Computed values

Task: estimate the r2SCAN-L result for Ga1 Mg14 Zn1 (space group P-6m2, hexagonal).
Answer: DOS near E<sub>F</sub> (about ±0.4 eV) 0.364 states/eV per atom

Q: What does DFT (r2SCAN) give for a neutral Mn vacancy in MnO2 (space group Pnnm) (24-atom cell)?
A: The DOS near E<sub>F</sub> (about ±0.4 eV) is 0.432 states/eV per atom, the spin polarisation near the Fermi level is -19.57 %, the total spin magnetic moment of the cell is 4.057 μ_B and the largest atomic spin magnetic moment is 2.568 μ_B.

Q: What does DFT (PBEsol) give for Lu<sub>Zr</sub> in Hf1 Si8 Ti2 Zr1 (space group Pmm2, orthorhombic) (sublattice concentration 1/4)?
A: The DOS near E<sub>F</sub> (about ±0.4 eV) is 0.250 states/eV per atom.

Q: What does DFT (r2SCAN) give for Al2 Co1 Cu2 (space group I4mm, tetragonal)?
A: The DOS near E<sub>F</sub> (about ±0.4 eV) is 0.437 states/eV per atom, the spin polarisation near the Fermi level is -23.73 % and the largest atomic spin magnetic moment is 0.933 μ_B.

Task: estimate the hybrid DFT (HSE06) result for v<sub>Ta</sub>[0] in Rh2 Ta3 V3 (space group R32, rhombohedral) (supercell of 32 atoms).
Answer: DOS near E<sub>F</sub> (about ±0.4 eV) 0.592 states/eV per atom

Task: estimate the DFT (LDA) result for Nb7 Rh6 (space group R-3m, rhombohedral).
Answer: DOS near E<sub>F</sub> (about ±0.4 eV) 0.911 states/eV per atom

Q: What does DFT (r2SCAN) give for the (10-11) surface plane of platinum (space group P6<sub>3</sub>/mmc, hexagonal) (8.6 Å thick film)?
A: The DOS near E<sub>F</sub> (about ±0.4 eV) is 1.254 states/eV per atom.

Q: What does DFT (LDA) give for V<sub>Si</sub>[0] (site 4 of 5) in C2 Ge4 Si5 Sn1 (space group P1, triclinic) (supercell of 24 atoms)?
A: The DOS near E<sub>F</sub> (about ±0.4 eV) is 0.155 states/eV per atom.

Q: What does optB86b-vdW give for Zn<sub>Al</sub> (next to 6 Al, 2 Mo, 2 Rh and 2 W) in Al5 Mo1 Rh1 W1 (space group P4/mmm, tetragonal) (sublattice concentration 1/20)?
A: The DOS near E<sub>F</sub> (about ±0.4 eV) is 0.671 states/eV per atom.

Q: What does DFT (r2SCAN) give for HfTiGe (space group P31m)?
A: The DOS near E<sub>F</sub> (about ±0.4 eV) is 0.568 states/eV per atom.

Task: estimate the hybrid DFT (HSE06) result for ruthenium (space group R-3m, rhombohedral).
Answer: DOS near E<sub>F</sub> (about ±0.4 eV) 0.693 states/eV per atom

Task: estimate the DFT (PBEsol) result for Re<sub>Ir</sub> in Ge4 Ir1 (space group P3<sub>1</sub>21, trigonal) (sublattice concentration 1/6).
Answer: DOS near E<sub>F</sub> (about ±0.4 eV) 0.325 states/eV per atom

Task: estimate the r2SCAN+rVV10 result for As2 Cr3 Hf3 P1 (space group P-6, hexagonal).
Answer: DOS near E<sub>F</sub> (about ±0.4 eV) 0.711 states/eV per atom and excess enthalpy over a mechanical mixture of P-62m HfCrP and P-62m HfCrAs 13.81 meV/atom

Task: estimate the r2SCAN+rVV10 result for v<sub>N</sub>[0] in N1 Ti1 V2 (space group P4/nmm, tetragonal) (supercell of 32 atoms).
Answer: DOS near E<sub>F</sub> (about ±0.4 eV) 0.855 states/eV per atom

Task: estimate the DFT (PBEsol) result for Sc<sub>Ta</sub> in Cu1 Ni1 Ru1 Ta1 (space group Pmmm, orthorhombic) (sublattice concentration 1/8).
Answer: DOS near E<sub>F</sub> (about ±0.4 eV) 0.398 states/eV per atom

Task: estimate the DFT (r2SCAN) result for In<sub>Sc</sub>[0] (8-fold site) in Ga2 In1 Ru1 Sc4 (space group R-3m, rhombohedral) (supercell of 32 atoms).
Answer: DOS near E<sub>F</sub> (about ±0.4 eV) 0.446 states/eV per atom

Task: estimate the DFT (PBEsol) result for a neutral H interstitial in Ca2MgAu3Al4 (space group P-4m2) (30-atom cell).
Answer: DOS near E<sub>F</sub> (about ±0.4 eV) 0.470 states/eV per atom

Task: estimate the hybrid DFT (HSE06) result for W<sub>Nb</sub> (next to 3 C and 3 N) in C1 N2 Nb2 Ta1 (space group P-6m2, hexagonal) (sublattice concentration 1/16).
Answer: DOS near E<sub>F</sub> (about ±0.4 eV) 0.252 states/eV per atom

Task: estimate the r2SCAN+SOC result for V<sub>Ca</sub>[0] in ordered Ba<sub>0.5</sub>Ca<sub>0.5</sub>N<sub>2</sub> (space group C2, monoclinic) (supercell of 24 atoms).
Answer: DOS near E<sub>F</sub> (about ±0.4 eV) 0.460 states/eV per atom

Task: estimate the hybrid DFT (HSE06) result for Ge2SbS3 (space group P-1).
Answer: DOS near E<sub>F</sub> (about ±0.4 eV) 0.162 states/eV per atom

Q: What does DFT (PBEsol) give for C5 Ge7 (space group Cm, monoclinic) (remark: doubtful)?
A: The DOS near E<sub>F</sub> (about ±0.4 eV) is 0.145 states/eV per atom.

Task: estimate the HSE12s result for Pd<sub>Hf</sub>[0] in Al1 Hf1 Ni1 Pd1 (space group P6<sub>3</sub>mc, hexagonal) (supercell of 32 atoms).
Answer: DOS near E<sub>F</sub> (about ±0.4 eV) 0.458 states/eV per atom

Q: What does DFT (PBEsol) give for Eu1 Pt1 Si1 (space group P2<sub>1</sub>3, cubic)?
A: The DOS near E<sub>F</sub> (about ±0.4 eV) is 2.628 states/eV per atom, the spin polarisation near the Fermi level is 90.29 % and the largest atomic spin magnetic moment is 6.759 μ_B.

Q: What does DFT (PBEsol) give for a neutral Cu vacancy in Ba4IrCuZn2 (space group P-6m2) (32-atom cell)?
A: The DOS near E<sub>F</sub> (about ±0.4 eV) is 0.802 states/eV per atom.